Computed values

Task: estimate the DFT (r2SCAN) result for Y4Au3Al (Pmm2).
Answer: main component V<sub>zz</sub> of the EFG tensor at Al 2.08 ×10²¹ V/m², Al-site field-gradient asymmetry parameter 0.12, Al quadrupolar coupling constant C<sub>Q</sub> (absolute value) 7.37 MHz and highest Al NQR frequency 2.20 MHz

Task: estimate the DFT (r2SCAN) result for Pd2GaAl8 (C2/m).
Answer: Ga quadrupolar coupling constant C<sub>Q</sub> (absolute value) 25.9 MHz and highest Ga NQR frequency 14.0 MHz